DFT results

Crystal  Symmetry  System  Method  Remark  Result
YBiSe3  P21/m  electron carriers  HSE06 + SOC  -  Seebeck coefficient at 300 K and a carrier concentration of 1e+18 cm⁻³ -419 uV/K; Seebeck coefficient at 300 K and a carrier concentration of 1e+19 cm⁻³ -227 uV/K; Seebeck coefficient at 300 K and a carrier concentration of 1e+20 cm⁻³ -82 uV/K; Seebeck coefficient at 300 K and a carrier concentration of 1e+21 cm⁻³ -18 uV/K
Ba2AuSb  Fm-3m  electrons  HSE06 + SOC  -  Seebeck coefficient at 300 K and a carrier concentration of 1e+18 cm⁻³ -479 uV/K; Seebeck coefficient at 300 K and a carrier concentration of 1e+19 cm⁻³ -284 uV/K; Seebeck coefficient at 300 K and a carrier concentration of 1e+20 cm⁻³ -115 uV/K; Seebeck coefficient at 300 K and a carrier concentration of 1e+21 cm⁻³ -35 uV/K
BaTiF6  R-3m  electron carriers  r²SCAN + SOC  The electrons are so heavy that they may hop rather than move in bands, which the calculation assumes  Seebeck coefficient at 300 K and a carrier concentration of 1e+18 cm⁻³ -784 uV/K; Seebeck coefficient at 300 K and a carrier concentration of 1e+19 cm⁻³ -586 uV/K; Seebeck coefficient at 300 K and a carrier concentration of 1e+20 cm⁻³ -388 uV/K; Seebeck coefficient at 300 K and a carrier concentration of 1e+21 cm⁻³ -192 uV/K
Pd5GaP  P4/mmm  hole carriers  r²SCAN + SOC  The undoped crystal's own electrons and holes change the coefficient by 10 μV/K or more up to 10²⁰ per cm³ at 300 K, up to 10²¹ at 600 K and up to 10²¹ at 900 K, and the second set's often at heavier doping and lower temperature too. Those values, of which some even have their sign reversed, hang on the overlap, and on giving electrons and holes the same relaxation time. r2SCAN can close a real gap  Seebeck coefficient at 300 K and a carrier concentration of 1e+18 cm⁻³ -2 uV/K; Seebeck coefficient at 300 K and a carrier concentration of 1e+19 cm⁻³ -2 uV/K; Seebeck coefficient at 300 K and a carrier concentration of 1e+20 cm⁻³ -2 uV/K; Seebeck coefficient at 300 K and a carrier concentration of 1e+21 cm⁻³ 0 uV/K
spinel CdIn2S4  -  electron carriers  HSE06 + SOC  -  Seebeck coefficient at 300 K and a carrier concentration of 1e+18 cm⁻³ -250 uV/K; Seebeck coefficient at 300 K and a carrier concentration of 1e+19 cm⁻³ -91 uV/K; Seebeck coefficient at 300 K and a carrier concentration of 1e+20 cm⁻³ -24 uV/K
hexagonal Pd2Si  -  hole carriers  r²SCAN + SOC  The undoped crystal's own electrons and holes change the coefficient by 10 μV/K or more up to 10²¹ per cm³ at 300 K, up to 10²¹ at 600 K and up to 10²¹ at 900 K, and the second set's often at heavier doping and lower temperature too. Those values hang on the overlap, and on giving electrons and holes the same relaxation time. HSE06 gives these bands no gap  Seebeck coefficient at 300 K and a carrier concentration of 1e+18 cm⁻³ 5 uV/K; Seebeck coefficient at 300 K and a carrier concentration of 1e+19 cm⁻³ 5 uV/K; Seebeck coefficient at 300 K and a carrier concentration of 1e+20 cm⁻³ 5 uV/K; Seebeck coefficient at 300 K and a carrier concentration of 1e+21 cm⁻³ 5 uV/K
BiIn3S6  P21/m  holes  HSE06 + SOC  -  Seebeck coefficient at 300 K and a carrier concentration of 1e+18 cm⁻³ 599 uV/K; Seebeck coefficient at 300 K and a carrier concentration of 1e+19 cm⁻³ 400 uV/K; Seebeck coefficient at 300 K and a carrier concentration of 1e+20 cm⁻³ 202 uV/K; Seebeck coefficient at 300 K and a carrier concentration of 1e+21 cm⁻³ 33 uV/K
Rb2PbCr2O8  R-3m  hole carriers  HSE06 + SOC  The holes are so heavy that they may hop rather than move in bands, which the calculation assumes  Seebeck coefficient at 300 K and a carrier concentration of 1e+18 cm⁻³ 776 uV/K; Seebeck coefficient at 300 K and a carrier concentration of 1e+19 cm⁻³ 578 uV/K; Seebeck coefficient at 300 K and a carrier concentration of 1e+20 cm⁻³ 380 uV/K; Seebeck coefficient at 300 K and a carrier concentration of 1e+21 cm⁻³ 180 uV/K
PrAuGe  P63mc  hole carriers  r²SCAN + SOC  The undoped crystal's own electrons and holes change the coefficient by 10 μV/K or more up to 10²¹ per cm³ at 300 K, up to 10²¹ at 600 K and up to 10²¹ at 900 K, and the second set's often at heavier doping and lower temperature too. Those values, of which some even have their sign reversed, hang on the overlap, and on giving electrons and holes the same relaxation time. r2SCAN can close a real gap. In the DFT code and without spin-orbit coupling, HSE06 gives these bands no gap  Seebeck coefficient at 300 K and a carrier concentration of 1e+18 cm⁻³ -7 uV/K; Seebeck coefficient at 300 K and a carrier concentration of 1e+19 cm⁻³ -7 uV/K; Seebeck coefficient at 300 K and a carrier concentration of 1e+20 cm⁻³ -7 uV/K; Seebeck coefficient at 300 K and a carrier concentration of 1e+21 cm⁻³ 0 uV/K
Cs2LiAl3F12  R-3m  electrons  r²SCAN + SOC  -  Seebeck coefficient at 300 K and a carrier concentration of 1e+18 cm⁻³ -405 uV/K; Seebeck coefficient at 300 K and a carrier concentration of 1e+19 cm⁻³ -214 uV/K; Seebeck coefficient at 300 K and a carrier concentration of 1e+20 cm⁻³ -69 uV/K
CdZn4Se4S  Imm2  hole carriers  r²SCAN + SOC  -  Seebeck coefficient at 300 K and a carrier concentration of 1e+18 cm⁻³ 500 uV/K; Seebeck coefficient at 300 K and a carrier concentration of 1e+19 cm⁻³ 308 uV/K; Seebeck coefficient at 300 K and a carrier concentration of 1e+20 cm⁻³ 141 uV/K; Seebeck coefficient at 300 K and a carrier concentration of 1e+21 cm⁻³ 48 uV/K
MgCd3O4  Cmmm  electron carriers  HSE06 + SOC  -  Seebeck coefficient at 300 K and a carrier concentration of 1e+18 cm⁻³ -294 uV/K; Seebeck coefficient at 300 K and a carrier concentration of 1e+19 cm⁻³ -121 uV/K; Seebeck coefficient at 300 K and a carrier concentration of 1e+20 cm⁻³ -31 uV/K
wurtzite CdTe  P63mc  holes  HSE06 + SOC  -  Seebeck coefficient at 300 K and a carrier concentration of 1e+18 cm⁻³ 454 uV/K; Seebeck coefficient at 300 K and a carrier concentration of 1e+19 cm⁻³ 267 uV/K; Seebeck coefficient at 300 K and a carrier concentration of 1e+20 cm⁻³ 112 uV/K; Seebeck coefficient at 300 K and a carrier concentration of 1e+21 cm⁻³ 28 uV/K
Cu2SiS3  Cmc21  hole carriers  r²SCAN + SOC  -  Seebeck coefficient at 300 K and a carrier concentration of 1e+18 cm⁻³ 524 uV/K; Seebeck coefficient at 300 K and a carrier concentration of 1e+19 cm⁻³ 328 uV/K; Seebeck coefficient at 300 K and a carrier concentration of 1e+20 cm⁻³ 152 uV/K; Seebeck coefficient at 300 K and a carrier concentration of 1e+21 cm⁻³ 58 uV/K
Ba3Nb6Si4O26  P-62m  hole carriers  r²SCAN + SOC  The holes are so heavy that they may hop rather than move in bands, which the calculation assumes  Seebeck coefficient at 300 K and a carrier concentration of 1e+18 cm⁻³ 792 uV/K; Seebeck coefficient at 300 K and a carrier concentration of 1e+19 cm⁻³ 594 uV/K; Seebeck coefficient at 300 K and a carrier concentration of 1e+20 cm⁻³ 395 uV/K; Seebeck coefficient at 300 K and a carrier concentration of 1e+21 cm⁻³ 194 uV/K
orthorhombic AgInSe2  -  hole carriers  r²SCAN + SOC  The undoped crystal's own electrons and holes change the coefficient by 10 μV/K or more up to 10¹⁸ per cm³ at 600 K and up to 10¹⁹ at 900 K, and the second set's often at heavier doping and lower temperature too. Those values, of which some even have their sign reversed, hang on the gap, and on giving electrons and holes the same relaxation time. r2SCAN usually makes a gap too narrow. HSE06 gives these bands a gap of 0.99 eV  Seebeck coefficient at 300 K and a carrier concentration of 1e+18 cm⁻³ 464 uV/K; Seebeck coefficient at 300 K and a carrier concentration of 1e+19 cm⁻³ 275 uV/K; Seebeck coefficient at 300 K and a carrier concentration of 1e+20 cm⁻³ 132 uV/K; Seebeck coefficient at 300 K and a carrier concentration of 1e+21 cm⁻³ 53 uV/K
orthorhombic SiS2  Ibam  hole carriers  r²SCAN + SOC  -  Seebeck coefficient at 300 K and a carrier concentration of 1e+18 cm⁻³ 640 uV/K; Seebeck coefficient at 300 K and a carrier concentration of 1e+19 cm⁻³ 443 uV/K; Seebeck coefficient at 300 K and a carrier concentration of 1e+20 cm⁻³ 249 uV/K; Seebeck coefficient at 300 K and a carrier concentration of 1e+21 cm⁻³ 78 uV/K
wurtzite-stannite Cu2CdGeS4  -  electron carriers  r²SCAN + SOC  The undoped crystal's own electrons and holes change the coefficient by 10 μV/K or more up to 10¹⁸ per cm³ at 900 K, and the second set's often at heavier doping and lower temperature too. Those values hang on the gap, and on giving electrons and holes the same relaxation time. r2SCAN usually makes a gap too narrow. HSE06 gives these bands a gap of 1.67 eV  Seebeck coefficient at 300 K and a carrier concentration of 1e+18 cm⁻³ -259 uV/K; Seebeck coefficient at 300 K and a carrier concentration of 1e+19 cm⁻³ -99 uV/K; Seebeck coefficient at 300 K and a carrier concentration of 1e+20 cm⁻³ -29 uV/K
Ru2ZrSi  Fm-3m  electron carriers  HSE06 + SOC  -  Seebeck coefficient at 300 K and a carrier concentration of 1e+18 cm⁻³ -687 uV/K; Seebeck coefficient at 300 K and a carrier concentration of 1e+19 cm⁻³ -489 uV/K; Seebeck coefficient at 300 K and a carrier concentration of 1e+20 cm⁻³ -293 uV/K; Seebeck coefficient at 300 K and a carrier concentration of 1e+21 cm⁻³ -114 uV/K
trirutile Li2TiF6  -  electron carriers  HSE06 + SOC  The electrons are so heavy that they may hop rather than move in bands, which the calculation assumes  Seebeck coefficient at 300 K and a carrier concentration of 1e+18 cm⁻³ -868 uV/K; Seebeck coefficient at 300 K and a carrier concentration of 1e+19 cm⁻³ -670 uV/K; Seebeck coefficient at 300 K and a carrier concentration of 1e+20 cm⁻³ -472 uV/K; Seebeck coefficient at 300 K and a carrier concentration of 1e+21 cm⁻³ -274 uV/K
AgIn3Se5  P1  electron carriers  HSE06 + SOC  -  Seebeck coefficient at 300 K and a carrier concentration of 1e+18 cm⁻³ -238 uV/K; Seebeck coefficient at 300 K and a carrier concentration of 1e+19 cm⁻³ -86 uV/K; Seebeck coefficient at 300 K and a carrier concentration of 1e+20 cm⁻³ -24 uV/K
MgZr2O5  Cmcm  electrons  HSE06 + SOC  -  Seebeck coefficient at 300 K and a carrier concentration of 1e+18 cm⁻³ -587 uV/K; Seebeck coefficient at 300 K and a carrier concentration of 1e+19 cm⁻³ -390 uV/K; Seebeck coefficient at 300 K and a carrier concentration of 1e+20 cm⁻³ -200 uV/K; Seebeck coefficient at 300 K and a carrier concentration of 1e+21 cm⁻³ -62 uV/K
MgNi2H3  Cmce  hole carriers  r²SCAN + SOC  The undoped crystal's own electrons and holes change the coefficient by 10 μV/K or more up to 10²⁰ per cm³ at 300 K, up to 10²¹ at 600 K and up to 10²¹ at 900 K, and the second set's often at heavier doping and lower temperature too. Those values hang on the overlap, and on giving electrons and holes the same relaxation time. r2SCAN can close a real gap  Seebeck coefficient at 300 K and a carrier concentration of 1e+18 cm⁻³ 0 uV/K; Seebeck coefficient at 300 K and a carrier concentration of 1e+19 cm⁻³ 0 uV/K; Seebeck coefficient at 300 K and a carrier concentration of 1e+20 cm⁻³ 0 uV/K; Seebeck coefficient at 300 K and a carrier concentration of 1e+21 cm⁻³ 0 uV/K
Ca4Al2Si2O11  C2  electron carriers  r²SCAN + SOC  -  Seebeck coefficient at 300 K and a carrier concentration of 1e+18 cm⁻³ -408 uV/K; Seebeck coefficient at 300 K and a carrier concentration of 1e+19 cm⁻³ -217 uV/K; Seebeck coefficient at 300 K and a carrier concentration of 1e+20 cm⁻³ -72 uV/K; Seebeck coefficient at 300 K and a carrier concentration of 1e+21 cm⁻³ -29 uV/K
MgSb4Se7  C2/m  hole carriers  HSE06 + SOC  -  Seebeck coefficient at 300 K and a carrier concentration of 1e+18 cm⁻³ 401 uV/K; Seebeck coefficient at 300 K and a carrier concentration of 1e+19 cm⁻³ 245 uV/K; Seebeck coefficient at 300 K and a carrier concentration of 1e+20 cm⁻³ 166 uV/K; Seebeck coefficient at 300 K and a carrier concentration of 1e+21 cm⁻³ 60 uV/K
BaAl2As2  P21/c  hole carriers  HSE06 + SOC  -  Seebeck coefficient at 300 K and a carrier concentration of 1e+18 cm⁻³ 547 uV/K; Seebeck coefficient at 300 K and a carrier concentration of 1e+19 cm⁻³ 351 uV/K; Seebeck coefficient at 300 K and a carrier concentration of 1e+20 cm⁻³ 167 uV/K; Seebeck coefficient at 300 K and a carrier concentration of 1e+21 cm⁻³ 37 uV/K
Ag5(PO4)Te  P4/nmm  hole carriers  HSE06 + SOC  -  Seebeck coefficient at 300 K and a carrier concentration of 1e+18 cm⁻³ 547 uV/K; Seebeck coefficient at 300 K and a carrier concentration of 1e+19 cm⁻³ 350 uV/K; Seebeck coefficient at 300 K and a carrier concentration of 1e+20 cm⁻³ 168 uV/K; Seebeck coefficient at 300 K and a carrier concentration of 1e+21 cm⁻³ 67 uV/K
Li3PrBi2  P-3m1  hole carriers  HSE06  -  Seebeck coefficient at 300 K and a carrier concentration of 1e+18 cm⁻³ -4 uV/K; Seebeck coefficient at 300 K and a carrier concentration of 1e+19 cm⁻³ 36 uV/K; Seebeck coefficient at 300 K and a carrier concentration of 1e+20 cm⁻³ 44 uV/K
Tl2SiS3  P-1  electron carriers  HSE06 + SOC  -  Seebeck coefficient at 300 K and a carrier concentration of 1e+18 cm⁻³ -591 uV/K; Seebeck coefficient at 300 K and a carrier concentration of 1e+19 cm⁻³ -393 uV/K; Seebeck coefficient at 300 K and a carrier concentration of 1e+20 cm⁻³ -202 uV/K; Seebeck coefficient at 300 K and a carrier concentration of 1e+21 cm⁻³ -52 uV/K
AgSb(SO4)2  R-3  electron carriers  HSE06 + SOC  -  Seebeck coefficient at 300 K and a carrier concentration of 1e+18 cm⁻³ -455 uV/K; Seebeck coefficient at 300 K and a carrier concentration of 1e+19 cm⁻³ -262 uV/K; Seebeck coefficient at 300 K and a carrier concentration of 1e+20 cm⁻³ -98 uV/K; Seebeck coefficient at 300 K and a carrier concentration of 1e+21 cm⁻³ -32 uV/K
GaTaO4  C2/m  hole carriers  HSE06 + SOC  The holes are so heavy that they may hop rather than move in bands, which the calculation assumes  Seebeck coefficient at 300 K and a carrier concentration of 1e+18 cm⁻³ 805 uV/K; Seebeck coefficient at 300 K and a carrier concentration of 1e+19 cm⁻³ 606 uV/K; Seebeck coefficient at 300 K and a carrier concentration of 1e+20 cm⁻³ 408 uV/K; Seebeck coefficient at 300 K and a carrier concentration of 1e+21 cm⁻³ 212 uV/K
C8H8O4Zn  P-1  electron carriers  r²SCAN + SOC  -  Seebeck coefficient at 300 K and a carrier concentration of 1e+18 cm⁻³ -557 uV/K; Seebeck coefficient at 300 K and a carrier concentration of 1e+19 cm⁻³ -359 uV/K; Seebeck coefficient at 300 K and a carrier concentration of 1e+20 cm⁻³ -170 uV/K; Seebeck coefficient at 300 K and a carrier concentration of 1e+21 cm⁻³ -23 uV/K